Calculations on antimony trisulfide (Sb<sub>2</sub>S<sub>3</sub>) in R-3m (-1% biaxial strain in the (0001) plane) with PBE+D3(BJ) yield a strain energy E<sub>s</sub> of 1.655 meV atom⁻¹ and a mean in-plane stress σ<sub>∥</sub> (positive = tensile) of -1.123 GPa.